Simulation summary

compound & space group & case & functional & remark & total spin magnetic moment of the cell [μB] & max. atomic spin moment m$_s$ [μB] \\
\hline
MgCd$_4$S$_3$Se$_2$ & No. 8 & $\mathrm{Bi_{Cd}}$ (next to 4 Se), 1 in 12 & r²SCAN+rVV10 & - & 1 & 0.318 \\
Mg5ZnO6 & R32 & N substituting for O (site 1 of 3), 1 in 24 & r²SCAN-L & - & 1 & 0.509 \\
cinnabar (HgS) & P3221 & V substituting for Hg, 1 in 12 & PBEsol & - & 2.999 & 2.941 \\
Sr2H2BrI & P4mm & S substituting for Br, 1 in 4 & r²SCAN & - & 1 & 0.689 \\
Al$_8$PAs$_3$Sb$_4$ & No. 6 & neutral $\mathrm{V_{Al}}$ (site 5 of 8), 32-atom cell & r²SCAN & doubtful: the moment doesn't fit the electron count, so bands are partly filled on this k-mesh & 1.22 & 0.205 \\
Hf$_2$Zr$_2$VS$_{10}$ & No. 12 & neutral $\mathrm{Hf_{Zr}}$, 30-atom cell & HSE06+D3(BJ) & - & 2 & 1.097 \\
Cs5H4Br & C2/m & neutral H vacancy (site 2 of 2), 30-atom cell & PBEsol & - & 1 & 0.025 \\
SrB$_2$MnO$_6$ & No. 148 & neutral $\mathrm{Mn_{Sr}}$, 40-atom cell & MS1 & - & 17 & 4.639 \\